Computed values

At the rev-vdW-DF2 level, removal of the (CH3)3CN ligand from adsorbed Mo((CH3)3CN) on Mo(111) to form Mo* + (CH3)3CN* (remark: this method missed its lab check) shows an activation barrier from the adsorbed reactant of 0.83 eV. At the PBEsol on HSE06 geometries level, a regular Si-Si bond with added H (charge +1; 1.9 Å into the Si from the interface; nearest its centre are H at 0.3 Å, Si at 1.6 Å and Si at 1.6 Å) in a stack of SiO2 on Si(001) (model 2) (remark: atoms' shifts narrowly missed their lab check; one small model of the interface) shows an initial-state Si 2p binding-energy shift caused by the defect (one atom 4.7 Å from the defect's centre) of 0.34 eV, an initial-state Si 2p binding-energy shift caused by the defect (one atom 4.8 Å from the defect's centre) of 0.34 eV, an initial-state Si 2p binding-energy shift caused by the defect (one atom 5.1 Å from the defect's centre) of 0.33 eV and an initial-state O 1s binding-energy shift caused by the defect (one atom 5.4 Å from the defect's centre) of 0.34 eV.